DFT results

At the r²SCAN+U level, trigonal YCrTaO6 (yttrium chromium tantalum oxide) [P-31c, No. 163] shows a density-of-states mass of conduction electrons of 1.0 mₑ, a conduction-band effective DOS at 300 K of 2.6e+19 cm⁻³, an E(next same-spin CB) − E(lowest CB) of 0.05 eV, an exchange splitting between the conduction band minima of the two spin channels of 1.77 eV, an effective hole mass of 9.2 mₑ and a mdh* of 11 mₑ.